DFT results

With MACE-MPA-0 (machine-learned potential), we obtain for tetragonal V3AgZn8 (P4/mmm, #123) an average volume per atom of 14.5 Å^3/atom.

Calculations on Sn2SiS4 (P21/c) with rev-vdW-DF2 (remark: doubtful) yield an orientationally averaged effective hole mass (harmonic average) of 1.257 m₀.

Calculations on monoclinic PbSi3C (C2/m, #12) with PBE yield an E_f of 0.35 eV atom⁻¹.

With LDA, we obtain for a two-dimensional structure of In3Ga5Se8 (both in-plane lattice constants changed by +1%) an ionization potential (IP) of 5.96 eV.

Calculations on a sheet of PtSe2 (+0.75% biaxial strain in its plane) with GFN1-xTB (tight binding) (remark: without LO-TO splitting) yield a highest-frequency Γ mode without LO–TO splitting of 217 cm^-1.

With r²SCAN, we obtain for rhombohedral SrCaO2 (R-3m, #166) (+2.4% [0001] uniaxial strain) an orientationally averaged effective hole mass (harmonic average) of 0.909 m₀, an E(ε) − E(0) of 4.675 meV atom⁻¹ and a uniaxial stress σ (positive in tension) of 4.111 GPa.

With LDA, we obtain for trigonal Ge2SbGaTe5 (P3m1, #156) an electronic density of states near the Fermi level (within about 0.2 eV) of 0.304 states/eV per atom.

Calculations on CoCu (Cmmm) with PBE yield an E_f of 0.19 eV atom⁻¹.

Calculations on YSc2InN4 (P2/m) with PBE yield an average volume per atom of 12.8 Å^3/atom.

Calculations on tetragonal HfTiN2 (P4/mmm, #123) (6 GPa) with PBEsol yield a lowest zone-centre optic mode frequency (negative when imaginary) of 212.2 cm^-1.

With SCAN, we obtain for InGa3N4 (Pm) (+2% uniaxial strain along [010], other dimensions held) an orientationally averaged effective hole mass (harmonic average) of 0.360 m₀, an E(ε) − E(0) of 3.922 meV atom⁻¹ and a uniaxial stress σ (positive in tension) of 6.110 GPa.

Experiment gives unstrained Pt3Fe (Cu3Au type, Pm-3m) an ordered moment of 3.3 μB (for Fe, atomically ordered, neutron diffraction). Calculations on Pt3Fe (Pm-3m) (on the lattice of Ni3Fe) with PW91 yield an electronic density of states near the Fermi level (within about 0.2 eV) of 1.091 states/eV per atom, a mean Fermi velocity ⟨vF⟩ of 3.725 10⁵ m/s, a spin polarisation near the Fermi level of -30.94 % and a maximum local spin moment of 2.419 μ_B.